Simulation summary

Calculations on CuAgSb₂S₄ [Pmn2₁, no. 31] with HSE06 hybrid DFT yield a theoretical lowest direct band-gap energy E_dir of 1.735 eV.